Calculated properties

zinc-blende InP (F-43m), interstitial Ga, in the lowest form on its migration path by r2SCAN (remark: this method missed its lab check) → relaxation volume for q = +1, E$_{F}$ at the VBM 21.6 Å3, relaxation volume (charge state +1, electron reservoir at the CBM) 35.3 Å3
O vacancy with added S near the amorphous HfO$_{2}$/amorphous In$_{2}$O$_{3}$ interface, 0.0 Å into the amorphous HfO2 from interface 1 by HSE06 (remark: one site in one model; one charge is only metastable; the glass itself may hold the carrier; the defect moves or rebonds away from this site; includes a wider rearrangement of the stack; an unsure charge correction; its depth differs with its charge; this method missed its lab check) → thermodynamic transition level ε(+6/+5) relative to the valence band maximum of amorphous In$_{2}$O$_{3}$ 2.86 eV